Computed values

- BCo2 (I4/mcm, #140), ε_biax = +1.6% in the (001) plane, all other strains zero: PBEsol+DMFT largest lasting moment of a d shell in the paramagnet 0.491 μB, largest instantaneous moment of a d shell 1.510 μB, mass enhancement of the quasiparticles 1.841
- AgGaZr (C2/m, #12): BEEF-vdW volume 19 Å³ per atom
- orthorhombic LaGaO3 (Pnma), +3.6% shear strain between [100] and [010]: HSE06 calculated smallest direct gap 5.506 eV [experiment: unstrained LaGaO3 (orthorhombic perovskite, Pnma): band gap 4.4 eV]
- N3Na (I4/mcm, #140): LDA calculated band gap 3.6 eV
- Al2CuW (I4/mmm, #139): HSE06 elastic Debye temperature 374.7 K
- Ra2SrCaBr8 (C2/m): r²SCAN shortest distance from Sr to its first shell of neighbours 3.127 Å, longest distance from Sr to its first shell of neighbours 3.285 Å
- PtTi (Cmcm, #63): optB88-vdW density of states within about 0.2 eV of the Fermi level 0.900 states/eV per atom, mean Fermi velocity 2.657 10⁵ m/s
- CaO2 (Cmcm): r²SCAN volume 14 Å³ per atom
- FHLa2Se2 (P-6m2, #187): r²SCAN static dielectric constant 16
- FeNi5 (P-62m, #189): PBEsol bulk modulus 226 GPa
- BaSrSc4S4Se4 (C222): HSE06 calculated band gap 3.3 eV
- Mo2S5SeSn (Cm, #8): r2SCAN+rVV10 formation energy -0.7 eV per atom